Simulation summary

γ-ZrNiH3 / r2SCAN / modulus of rigidity 74 GPa / Young's modulus (Y) 192 GPa
Hf12Re5Os4Au5 (Cmmm) / r2SCAN / modulus of rigidity 96 GPa / Young's modulus (Y) 249 GPa
FeGaV2O8 (C2/m) / r²SCAN+U / modulus of rigidity 60 GPa / Young's modulus (Y) 151 GPa
ScAu2Al (Fm-3m) / r2SCAN / modulus of rigidity 23 GPa / Young's modulus (Y) 66 GPa
Ti5HgB8 (P-6m2) / r2SCAN / modulus of rigidity 148 GPa / Young's modulus (Y) 360 GPa
Li2GdSiO3N (Cm) / r2SCAN / modulus of rigidity 71 GPa / Young's modulus (Y) 180 GPa
La3GaN (Pm-3m) / r2SCAN / modulus of rigidity 45 GPa / Young's modulus (Y) 110 GPa
LaCo2AsN (Cmcm) / r2SCAN / modulus of rigidity 76 GPa / Young's modulus (Y) 192 GPa